DFT results

crystal; space group; system; theory; remark; result
CdSnO3; R32, rhombohedral; under biaxial strain of +3% in the (0001) plane; MACE-MPA-0 (machine-learned potential); -; atomic volume 13.8 A^3/atom
Cr2SeTe; Pmn21; +2.4% uniaxial strain along [100], other dimensions held; PBEsol; -; "electronic density of states near the Fermi level (within about 0.2 eV) 0.699 states/eV per atom; maximum local spin moment 3.317 μB; strain energy per atom 3.317 meV atom⁻¹; stress along the uniaxial loading direction (positive for tension) 2.312 GPa"
Mo2RhNiAl4; R-3m; at 8 GPa; PBE; -; atomic volume 13.5 A^3/atom
Mo2ReS6; -; free-standing 2D crystal; AM05; doubtful: it includes the strain energy of another functional's geometry; ΔEf -0.70 eV per atom
Sn3S4Se2; -; free-standing 2D crystal; PBE; -; ΔEf -0.31 eV per atom
NbVN2; P4/mmm; -; PBEsol; -; "electronic density of states near the Fermi level (within about 0.2 eV) 0.711 states/eV per atom; average vF 4.801 10⁵ m/s"
Eu3CoSi2Ge; C2/m, monoclinic; -; PBE+U; -; maximum local spin moment 6.750 μB
TaTiWMo; Pmmn, orthorhombic; +3% [100] uniaxial strain, lateral dimensions fixed; r²SCAN; -; "electronic density of states near the Fermi level (within about 0.2 eV) 0.988 states/eV per atom; strain energy per atom 13.12 meV atom⁻¹; stress along the uniaxial loading direction (positive for tension) 8.806 GPa"
MgHgZnTe3; P3m1, trigonal; -4.5% (0001) biaxial strain, out-of-plane dimension fixed; MACE-MPA-0 (machine-learned potential); -; lowest zone-center optical phonon frequency (negative if imaginary) 16.54 cm^-1
RbKH4N2; Pm, monoclinic; -; LDA; -; "unit-cell parameter a 4.553 angstrom; b 3.688 angstrom; lattice constant c 6.095 angstrom; ρ 2.567 g/cm3; mean distance to the closest neighbouring atom 1.465 angstrom; cell angle beta (conventional cell) 98.19 °"
Lu2YSc3O9; P3m1, trigonal; in the unit cell of La2YSc3O9; HSE06; -; computed electronic band gap 4.82 eV
PbZnSeTe; R3m, rhombohedral; -; PET-OMat-S (machine-learned potential); without LO-TO splitting; highest phonon wavenumber at q = 0 (without LO–TO splitting) 163 cm^-1
SnGe3Se4; Cmmm; -; HSE06; -; computed electronic band gap 0.00 eV
Ta2WCN2; P3m1, trigonal; -; MS2; -; electronic density of states near the Fermi level (within about 0.2 eV) 0.094 states/eV per atom
CaAgP; P-62m, hexagonal; +1.5% [0001] uniaxial strain; HSE06; doubtful: the step to a band edge, which was taken from another method's bands, may not hold here; computed electronic band gap 0.00 eV
W3ReS6Se2; P3m1, trigonal; -; GFN1-xTB (tight binding); doubtful: it relaxed to a cell whose proportions differ from the given one's by over 8%; atomic volume 17.5 A^3/atom